Computed values

Formula; Symmetry; Theory; Seebeck coefficient α at 900 K without doping [uV/K]
Sb2OSe2; C2/m; HSE06 + spin-orbit coupling; -580